Calculated properties

* Ba$_{2}$PdSn$_{6}$ in No. 164, (20$\bar{2}$1) face: r2SCAN meta-GGA γ$_{surf}$ 0.46 J/m2
* Ho$_{4}$S$_{3}$ in No. 166, (01$\bar{1}$5) face: r2SCAN meta-GGA γ$_{surf}$ 0.86 J/m2
* Zr$_{3}$NbC in No. 12, (010) face: r2SCAN meta-GGA γ$_{surf}$ 1.82 J/m2
* ScZr$_{2}$N$_{2}$ in No. 71, (010) face: r2SCAN meta-GGA γ$_{surf}$ 1.59 J/m2
* Ti$_{6}$Ga$_{2}$N in No. 123, (201) face: r2SCAN meta-GGA γ$_{surf}$ 2.00 J/m2
* Dy$_{2}$GeO$_{5}$ in No. 15, (10$\bar{1}$) face: r2SCAN+rVV10 γ$_{surf}$ 1.28 J/m2
* Sc$_{4}$NiRh in No. 97, (112) face: r2SCAN meta-GGA γ$_{surf}$ 1.49 J/m2
* Ta$_{4}$BeAl in No. 124, (100) face: r2SCAN meta-GGA γ$_{surf}$ 2.76 J/m2
* Sr$_{3}$Hg$_{2}$ in No. 127, (110) face: r2SCAN meta-GGA γ$_{surf}$ 0.51 J/m2
* Tc2Co in Cmcm, (010) surface: r2SCAN meta-GGA γ$_{surf}$ 2.82 J/m2
* Ti$_{6}$Rh$_{7}$Al$_{16}$ in No. 225, (100) face: r2SCAN meta-GGA γ$_{surf}$ 1.97 J/m2
* RuSi$_{2}$ in No. 64, (101) face: r2SCAN meta-GGA γ$_{surf}$ 1.67 J/m2
* Cs$_{2}$NaAsBr$_{6}$ in No. 225, (331) face: r2SCAN+rVV10 (remark: perhaps lowered by a distortion) γ$_{surf}$ 0.28 J/m2
* MnCoGe$_{4}$ in No. 87, (110) face: r2SCAN meta-GGA γ$_{surf}$ 0.76 J/m2
* ordered Ge$_{0.1875}$Si$_{0.8125}$ in No. 1, (10$\bar{1}$) face: r2SCAN meta-GGA (remark: may be polar) γ$_{surf}$ 1.57 J/m2
* ordered ZnTe$_{0.25}$Se$_{0.75}$ in No. 121, (102) face: r2SCAN+rVV10 γ$_{surf}$ 0.51 J/m2
* Ca$_{3}$Ge$_{2}$O$_{7}$ in No. 36, (111) face: r2SCAN meta-GGA γ$_{surf}$ 1.13 J/m2
* Sr$_{5}$Ag$_{2}$O$_{8}$ in No. 139, (101) face: r2SCAN meta-GGA (remark: may be polar) γ$_{surf}$ 1.19 J/m2
* SrMgSn in No. 62, (001) face: r2SCAN meta-GGA γ$_{surf}$ 0.73 J/m2
* Rb2LiTbCl6 in Fm-3m, (110) surface: r2SCAN meta-GGA γ$_{surf}$ 0.21 J/m2
* La$_{4}$S$_{3}$ in No. 65, (130) face: r2SCAN meta-GGA γ$_{surf}$ 0.93 J/m2
* KBaGdWO6 in F-43m, (110) surface: r2SCAN meta-GGA γ$_{surf}$ 1.16 J/m2
* Rb$_{2}$Te$_{3}$O$_{7}$ in No. 2, (01$\bar{2}$) face: r2SCAN meta-GGA γ$_{surf}$ 0.20 J/m2
* Pd8Ge2Si in C2/m, (010) surface: r2SCAN meta-GGA γ$_{surf}$ 1.47 J/m2
* Ni$_{2}$Ge$_{3}$O$_{8}$ in No. 12, (001) face: r2SCAN+U γ$_{surf}$ 0.56 J/m2
* Ba3ZnTa2O9 in P-3m1, (0001) surface: r2SCAN+rVV10 γ$_{surf}$ 1.23 J/m2
* Zr3SiO8 in I-42m, (110) surface: r2SCAN+rVV10 γ$_{surf}$ 1.73 J/m2
* NdFeGe2 in P21/m, (111) surface: r2SCAN meta-GGA γ$_{surf}$ 0.93 J/m2
* YZr2N2 in Immm, (103) surface: r2SCAN meta-GGA γ$_{surf}$ 1.38 J/m2
* Bi$_{2}$SeS$_{2}$ in No. 62, (301) face: r2SCAN+rVV10 γ$_{surf}$ 0.33 J/m2
* ordered In$_{0.5}$Al$_{0.5}$BO$_{3}$ in No. 148, (01$\bar{1}$2) face: r2SCAN meta-GGA γ$_{surf}$ 1.25 J/m2
* ZnBeSi$_{2}$N$_{4}$ in No. 82, (110) face: r2SCAN meta-GGA γ$_{surf}$ 2.43 J/m2